Calculated properties

monoclinic Mo3S7TeV (Pm) was studied in rev-vdW-DF2, where its enthalpy of formation equals -0.92 eV per atom.
monoclinic rhenium oxytetrafluoride (C2/c) was studied in HSE06 hybrid DFT (remark: doubtful: it includes the strain energy of another functional's geometry), where its enthalpy of formation equals -2.12 eV per atom.
Within r2SCAN meta-GGA, InCuGa2Te4 (I-42m) is found to have an enthalpy of formation of -0.19 eV per atom.
monoclinic GeO2S2Sr2 (C2/m) was studied in r2SCAN meta-GGA, where its enthalpy of formation equals -2.08 eV per atom.
Within r2SCAN meta-GGA, Ti6CuGa2 (P-62m) is found to have an enthalpy of formation of -0.30 eV per atom.
Within r2SCAN meta-GGA, cubic LiPtSn intermetallic (F-43m) is found to have an enthalpy of formation of -0.59 eV per atom.
In experiments on CaHfO3 (Pnma), the formation enthalpy is -433 kcal/mol (298 K). rhombohedral calcium hafnate (R-3) was studied in MACE-MPA-0 (machine-learned potential), where its enthalpy of formation equals -3.54 eV per atom.
rhombohedral hafnium bismuth nitride (Hf5Bi2N3) (R-3m) was studied in DFT (PBEsol), where its enthalpy of formation equals -1.13 eV per atom.
hexagonal Pd2Al intermetallic (P6_3/mmc) was studied in HSE06 hybrid DFT (remark: doubtful: it includes the strain energy of another functional's geometry), where its enthalpy of formation equals -0.95 eV per atom.
Within HSE06 hybrid DFT, BePb3S4 (I-42m) (remark: doubtful: it includes the strain energy of another functional's geometry) is found to have an enthalpy of formation of -0.44 eV per atom.
rhombohedral lead cadmium vanadium oxide (Pb2CdV6O18) (R3m) was studied in PBE+U, where its enthalpy of formation equals -2.12 eV per atom.
Within MACE-MPA-0+D3(BJ) (machine-learned potential), Sn3ZrS3Se5 (Cm) is found to have an enthalpy of formation of -0.68 eV per atom.
Within DFT-LDA, trigonal Se8Sn4Te2Ti (P3m1) (remark: doubtful: it includes the strain energy of another functional's geometry) is found to have an enthalpy of formation of -0.39 eV per atom.
Within DFT (PBEsol), rhombohedral Ru2Cu3 intermetallic (R-3m) is found to have an enthalpy of formation of 0.14 eV per atom.
Within PET-MAD-S 1.6 (machine-learned potential), Sc2Cu2Sn (P4/mbm) is found to have an enthalpy of formation of -0.47 eV per atom.
Within PET-OMat-S (machine-learned potential), V3Ru2 (P4/mmm) is found to have an enthalpy of formation of -0.26 eV per atom.
Within PET-OMat-S (machine-learned potential), tetragonal CoNi3Cu4 intermetallic (P-4m2) is found to have an enthalpy of formation of 0.07 eV per atom.
Within BEEF-vdW, monoclinic YCuGa intermetallic (C2/m) is found to have an enthalpy of formation of -0.51 eV per atom.
MgY2HfO6 (R3) was studied in SevenNet-l3i5 (machine-learned potential), where its enthalpy of formation equals -3.35 eV per atom.
monoclinic Ge2H6Zn (P2_1/c) was studied in optB88-vdW, where its enthalpy of formation equals 0.15 eV per atom.
Measurements on ZnO (P63mc) find a formation enthalpy of -85 kcal/mol, or -1.84 eV/atom (298 K). Within DFT (PBEsol), CsCl-type zinc oxide is found to have an enthalpy of formation of -0.79 eV per atom.
rhombohedral As2BrCa4H (R-3m) (R-3m order with 20% unlike pairs) was studied in DFT (PBEsol) (remark: doubtful: the cell's symmetry or starting geometry may have kept it from a lower structure), where its enthalpy of formation equals -1.00 eV per atom.
Within HSE06+D3(BJ), monoclinic GePdS4 (P2/m) (remark: doubtful: it includes the strain energy of another functional's geometry) is found to have an enthalpy of formation of -0.37 eV per atom.
Within rev-vdW-DF2, monoclinic S3Se2TeZr3 (Cm) is found to have an enthalpy of formation of -1.45 eV per atom.